Calculated properties

a Si vacancy with added 3 H near the interface of SiO2 on Si0.75Ge0.25(001) strained to Si (3.5 Å into the Si0.75Ge0.25 from interface 1) was studied in HISS (remark: one site in one model; a nearby site is lower; a lower state of another sort isn't counted; not checked against measurements), where its total energy gain from adding 3 free H atoms, charge state +1 throughout equals 9.63 eV and its binding energy vs. 3 free H atoms (bound if > 0), Fermi energy at the conduction-band minimum of Si$_{0.75}$Ge$_{0.25}$ equals 9.30 eV.

a C vacancy with added 3 H near the interface of SiO2 on the polar faces of 4H-SiC (d = 3.8 Å into 4H-SiC, interface 1: SiO$_2$/Si-face 4H-SiC(0001)) was studied in r2SCAN (remark: one site in one model; not checked against measurements), where its binding energy (positive if bound) relative to 3 free H atoms (Fermi level at the CBM of 4H-SiC) equals 7.06 eV.